First-principles data

Compound & Symmetry & Theory & Maximum on-site magnetic moment [μB] & Magnetisation μ0M [T] & Ferromagnetic stabilization energy relative to the lowest competing magnetic order [meV per magnetic atom] \\
\hline
Sr2VMoO6 & P21/c & r2SCAN+U & 0.96 & 0.00 & -68 \\
Cr3Si11O16Se9 & C2/m & r2SCAN+rVV10 & 2.89 & 0.00 & -27 \\